Computed values

compound & symmetry & case & functional & remark & result \\
\hline
elementary reaction TiI4* → TiI3* + I* on the Si-terminated (111) surface of C54-phase TiSi2 at a preadsorbed Cl coverage of 10.3 nm⁻² & - & slab area 1.36 × 10⁻¹⁴ cm² per cell & RPBE//rev-vdW-DF2 & the surface itself rearranges; the layer rearranges into a lower form than its reference; it may split as it lands; the layer has a lower arrangement that the search missed; counts from the reactant's rearranged layer; the top may be too high, as its layer is in a higher form than the reactant's; may include a further rebuilding of the surface; the reactant is unbound in this method, so this means little & activation energy (Ea) relative to the adsorbed reactant state 1.81 eV \\
InGaZnO4 in the amorphous phase & - & In atom (bonded to 5 O; 3.52 Å from the defect) at an O vacancy holding one H (charge +1; as H on metal; the missing O was bonded to 1 In, 1 Ga and 1 Zn; nearest metals In at 1.9 Å, Ga at 2.3 Å, Zn at 2.4 Å, In at 2.8 Å and In at 3.4 Å) & LAK on r²SCAN geometries & such values missed their lab check, which had only other elements; a learned potential made the glass & ¹¹⁵In NMR quadrupolar coupling parameter C_Q -171 MHz \\
fragmentation of adsorbed SiI3CH3 into CH3 and SiI3 adspecies on Si-terminated t-WSi2(112) & - & - & harmonic transition-state theory on RPBE//rev-vdW-DF2 & only an estimate, as no saddle converged & log10 of the reverse rate coefficient in s⁻¹ per surface site at 300 °C, for unit coverages of the reacting species -10.4; base-10 logarithm of the reactive sticking coefficient at 300 °C -19.1 \\
In-Ga-Zn oxide (amorphous, 3:1:1 metal atomic ratio) & - & Zn atom (bonded to 4 O; 2.60 Å from the defect) at interstitial H (charge +1; as a hydroxyl; nearest metals In at 2.5 Å, Zn at 2.6 Å, In at 2.8 Å, In at 2.8 Å and Zn at 2.8 Å) & LAK on r²SCAN geometries & such values missed their lab check; a learned potential made the glass; includes a lasting rearrangement of the glass & C_Q (e²qQ/h) of ⁶⁷Zn 23.9 MHz \\
beta-trisilicon tetranitride & P6_3/m, hexagonal & C–Mg defect pair (C(Si)–Mg(Si)), charge -1, C1 symmetry, local vibrational mode: the 2nd highest of 3 found about its light atoms & RPBE at r²SCAN's lattice & further local modes may be missing & harmonic wavenumber 1208 cm^-1 \\
gas-phase reaction Sr(OiPr)2 → SrH(OiPr) + Me2CO & - & - & transition-state theory on CCSD(T)//ωB97M-V & not checked against measurements; the saddle lies below the separated products & common logarithm of the unimolecular rate coefficient in the high-pressure limit (s⁻¹), 200 °C -4.6; common logarithm of the unimolecular rate coefficient in the high-pressure limit (s⁻¹), 300 °C -0.3; common logarithm of the unimolecular rate coefficient in the high-pressure limit (s⁻¹), 400 °C 2.6 \\
wz-AlN:Mg,Hf with 12.5% Mg and 12.5% Hf as percentages of all cation sites & - & σ = 0, monodomain, single SQS configuration, Al36Mg6Hf6N48 & LDA & not checked against measurements & piezoelectric constant e33 2.67 C/m2; piezoelectric constant e31 -0.81 C/m2; piezoelectric constant e15 -0.30 C/m2; e31,f piezoelectric coefficient of a substrate-clamped film -2.29 C/m2 \\
bare Ru(0001) surface & - & reaction [CH3O3S]* + Ru(tmm)(CO)3 → [CH3O3S]Ru(tmm)(CO)2* + CO (Ru(tmm)(CO)3 = tricarbonyl(trimethylenemethane)ruthenium) at a full inhibitor layer of methanesulfonic acid (bound by MeSO3H → CH3SO3* + ½ H2; 5.7 per nm²), lateral cell area 1.57 nm², under 10 Pa of gas & transition-state theory on optB88-vdW//r²SCAN+rVV10 & not checked against measurements; an unconfirmed saddle; with estimated vibrations & Arrhenius activation energy referenced to the adsorbed state at 250 °C 1.43 eV; base-10 logarithm of the unimolecular rate constant from the adsorbed state in s⁻¹ at 250 °C -1.4; log10 of the fraction of impinging molecules that react at 250 °C -15.0 \\
single Mo adatom on Co(0001) with 0.25 ML Sn substituted into the top layer & - & - & RPBE & the same calculation in r2SCAN+rVV10 missed its lab check on metal adatoms; the added element's arrangement is assumed; one such structure, met by chance & E_ads relative to the isolated atom, incorporated or surface-restructured configuration -4.642 eV \\
gas-phase reaction ScCp2(OEt) → ScCp2 + OEt & - & - & PBE0-D3(BJ) & not checked against measurements & enthalpy of bond dissociation at 298 K 415.8 kJ/mol; entropy of reaction, ΔS_rxn (T = 298 K, P = 1 bar) 197 J/(mol K) \\
aqueous complex formation ([Cu(H2O)6]^2+ + C2H8N2 = [Cu(C2H8N2)(H2O)3]^2+ + 3 H2O) & - & ligand, in any protonation state: ethylenediamine & ωB97M-V/SMD//B3LYP-D4 with 12 explicit outer waters & this method missed its lab check; the method's mean absolute error on like measurements is 1.8 log units; a structure keeps a stray imaginary mode & log10 of the stability constant at 25 °C 14.0; standard reaction Gibbs energy at 25 °C -80.1 kJ/mol \\
CHOH(ads) → CH(ads) + OH(ads) on Ni(111) & - & - & harmonic transition-state theory on RPBE//rev-vdW-DF2 & - & log10 of the rate constant of the forward reaction in s⁻¹ at 200 °C 4.9; log10 of the rate constant of the forward reaction in s⁻¹ at 300 °C 6.3; log10 of the rate constant of the forward reaction in s⁻¹ at 400 °C 7.3; log10 of the reverse rate coefficient in s⁻¹ per surface site at 300 °C, for unit coverages of the reacting species 1.6 \\